DFT results

We ran r²SCAN+rVV10 on C9H6O3W (P2_1/m) and found that its m_h* (∥ b) is 15 m0, its hole effective mass at 19° from the a* axis is 16 m0 and its hole effective mass at 19° from the c axis is 21 m0.

When Li4NdHo3Se8 (R-3m) is calculated with DFT-r2SCAN, the effective mass of holes in the a–b plane is 1.9 m0 and the effective mass of holes in the c direction is 0.35 m0.

We ran DFT-r2SCAN on monoclinic Na2CO3 and found that its m_h* (∥ b) is 2.0 m0, its m_h at 8° to [100] is 3.0 m0 and its hole mass 8° off the ab-plane normal is 37 m0.

We ran r²SCAN+rVV10 on Cs3GaP2 (P21/c) and found that its m_h* (∥ b) is 2.8 m0, its effective mass of holes in the c direction is 5.4 m0 and its hole effective mass along a* is 35 m0.

We ran DFT-r2SCAN on CsRbTc2O8 (R-3m) and found that its effective mass of holes in the a–b plane is 13 m0 and its effective mass of holes in the c direction is 4.2 m0.

When CdK2Br3Cl (Immm) is calculated with r²SCAN+rVV10, the m_h* (∥ b) is 1.1 m0, the effective mass of holes in the c direction is 2.6 m0 and the m*_h,a is 13 m0.

When C38H32Cl4Si2 (P-1) is calculated with r²SCAN+rVV10, the effective hole mass along a direction 15 degrees from the crystallographic b axis is 0.81 m0 and the hole effective mass at 21° from the a* axis is 5.8 m0.

When Cd2KP3O10 (P2_1/m) is calculated with DFT-r2SCAN, the m_h* (∥ b) is 4.8 m0 and the hole mass 7° off the ab-plane normal is 8.7 m0.

When Os2MnO8 (P-1) is calculated with r²SCAN+rVV10, the hole mass 22° off [10−1] is 0.39 m0, the hole mass 23° off [1−11] is 0.81 m0 and the hole mass 12° off [110] is 5.8 m0.

When C5H6MnN8 (Fdd2) is calculated with r²SCAN+rVV10, the m*_h,a is 19 m0.

We ran r²SCAN+rVV10 on Rb3CsBr4 (Cmmm) and found that its effective mass of holes in the c direction is 2.7 m0, its m*_h,a is 2.9 m0 and its m_h* (∥ b) is 4.4 m0.

When RbInTe2 (I4/mcm) is calculated with r²SCAN+rVV10, the effective mass of holes in the a–b plane is 0.75 m0 and the effective mass of holes in the c direction is 1.1 m0.

We ran r²SCAN+U+rVV10 on VBr4 (P-42m) and found that its effective mass of holes in the a–b plane is 3.6 m0 and its effective mass of holes in the c direction is 11 m0.

When Ca4Sb2S (I4/mmm) is calculated with r²SCAN+rVV10, the effective mass of holes in the a–b plane is 0.86 m0 and the effective mass of holes in the c direction is 0.22 m0.

We ran r²SCAN+rVV10 on AgCsHBr3 (C2/m) and found that its m_h* (∥ b) is 0.69 m0, its hole effective mass at 9° from the c axis is 2.5 m0 and its hole effective mass at 9° from the a* axis is 16 m0.

We ran r²SCAN+U on Al2MnCa2Si3O13 (P2_1/m) and found that its m_h* (∥ b) is 6.9 m0.